DFT results

crystal  symmetry  measured  theory  remark  E_f [eV/atom]
Fe2CoGe  P4/mmm  -  PBEsol  -  -0.1
La2Ir  #164  -  PBEsol  -  -0.5
germania  #141  GeO2 (phase not stated): formation enthalpy = -580 kJ/mol (298 K)  MACE-MPA-0 (machine-learned potential)  -  -1.7
Al3P2As  #44  -  PET-MAD-S 1.6+D3(BJ) (machine-learned potential)  -  -0.7
MoTa2VC2  #6  -  r²SCAN-L  doubtful: it includes the strain energy of another functional's geometry  -0.5
Na2WO2F4  #12  -  vdW-DF2  -  -2.7
MgHg3SeTe3  #160  -  SOGGA  -  -0.3
LuAgO2  #194  -  r²SCAN+D3(BJ)  -  -2.5